With r2SCAN, we obtain for TiBeB4 in P6/mmm a formation energy per atom of -0.39 eV atom⁻¹.
Calculations on Li4NH in I41/a with r2SCAN yield a formation energy per atom of -0.46 eV atom⁻¹.
With HSE06, we obtain for CdGeSiO5 in C2/c a formation energy per atom of -2.02 eV atom⁻¹.
With r²SCAN+rVV10, we obtain for CuTh2Te6 in Pm a formation energy per atom of -1.01 eV atom⁻¹.